Computed values

With PBEsol ΔSCF on r2SCAN+rVV10 geometries, we obtain for a surface Hf atom (bonded to 6 O, and to N of the adsorbate; 0.9 Å below the adsorbate-free surface's top heavy atom) beside the adsorbed product of the step O-H* + Hf(NMe2)4 → O-Hf(NMe2)3* + HNMe2 on HfO2(001) (monoclinic, hydroxylated, bridging OH at 7.6 nm⁻²) (at a coverage of 0.95/nm²) (remark: its lab check passed, but had no case like this; its calibration, in a metal, may not carry over; the product may have lower forms; less sure for a transition metal in a compound) a Hf 4f7/2 BE (vs. E_vac of the adsorbate-free surface, one-point calibration to experiment) of 20.95 eV.